Calculated properties

According to r²SCAN, BaRh3Ge2 (space group Imma) has a ΔEf of -0.72 eV/atom.

According to r²SCAN, Al2Se2S (space group #44) has a ΔEf of -1.08 eV/atom.